Computed values

crystal, space group, system, theory, result
Fe1 Ni1 Pt1, "P3m1, No. 156", under biaxial strain of -0.5% in the (0001) plane, EAM (force field), "energy relative to the unstrained cell 0.638 meV/atom; mean in-plane stress, positive in tension -1.691 GPa"
Mn1 Zn3, "P63/mmc, No. 194", +2% uniaxial deformation along [1-100], CHGNet 0.3.0 (machine-learned potential), "energy relative to the unstrained cell 0.542 meV/atom; uniaxial stress, positive in tension 0.624 GPa"
Al2 P1 Sb1, "R3m, No. 160", under biaxial strain of +1% in the (0001) plane, MACE-MPA-0 (machine-learned potential), "energy relative to the unstrained cell 1.997 meV/atom; mean in-plane stress, positive in tension 1.282 GPa"
Cd1 S1 Se4 Zn4, "Imm2, No. 44", applied [001]–[100] shear of +1.2%, Stillinger-Weber (force field), energy relative to the unstrained cell 0.366 meV/atom; shear stress 0.432 GPa
Al3 As3 In2 P2, "Cm, No. 8", +1.6% uniaxial deformation along [001], PET-OMAD-S (machine-learned potential), "energy relative to the unstrained cell 1.938 meV/atom; uniaxial stress, positive in tension 1.667 GPa"
hcp Co, "P63/mmc, No. 194", "-4.5% (0001) biaxial strain, out-of-plane dimension fixed", MEAM (force field), "energy relative to the unstrained cell 74.41 meV/atom; mean in-plane stress, positive in tension -26.94 GPa"
wurtzite GaP, -, "+2% (10-10) biaxial strain, out-of-plane dimension fixed", PBEsol, "energy relative to the unstrained cell 9.523 meV/atom; mean in-plane stress, positive in tension 3.843 GPa"
Al4 Hg1 Ni1, "R-3m, No. 166", under biaxial strain of -2% in the (0001) plane, MACE-MPA-0 (machine-learned potential), "energy relative to the unstrained cell 6.668 meV/atom; mean in-plane stress, positive in tension -3.022 GPa"
wurtzite AlAs, -, under biaxial strain of +3% in the (0001) plane, PBE+D2, "energy relative to the unstrained cell 19.45 meV/atom; mean in-plane stress, positive in tension 4.417 GPa"
Ba1 O6 Sr1 Ti2, "Fm-3m, No. 225", under biaxial strain of +3% in the (001) plane, WC, "energy relative to the unstrained cell 23.26 meV/atom; mean in-plane stress, positive in tension 9.540 GPa"
Ag2 Al1 Ga1 S4, "I-4, No. 82", under biaxial strain of +2.4% in the (001) plane, WC, "energy relative to the unstrained cell 4.598 meV/atom; mean in-plane stress, positive in tension 1.435 GPa"
Ag1 Br2 Cu1, "R3m, No. 160", "-3% [0001] uniaxial strain, lateral dimensions fixed", PBEsol, "energy relative to the unstrained cell 5.296 meV/atom; uniaxial stress, positive in tension -2.199 GPa"
Mg2SnGeO6, R3, +2.25% shear strain between [0001] and [11-20], SevenNet-0 (machine-learned potential), energy relative to the unstrained cell 1.029 meV/atom; shear stress 1.341 GPa
Mg3 O4 Zn1, "R3m, No. 160", under biaxial strain of -1% in the (0001) plane, rigid-ion Morse (force field), "energy relative to the unstrained cell 2.285 meV/atom; mean in-plane stress, positive in tension -3.929 GPa"
rock-salt BaTe, "Fm-3m, No. 225", +2.4% uniaxial deformation along [001], PBEsol, "energy relative to the unstrained cell 5.010 meV/atom; uniaxial stress, positive in tension 1.571 GPa"
Ni1 Ru3, "P-6m2, No. 187", "+3% (0001) biaxial strain, out-of-plane dimension fixed", PET-OMat-S (machine-learned potential), "energy relative to the unstrained cell 42.19 meV/atom; mean in-plane stress, positive in tension 15.83 GPa"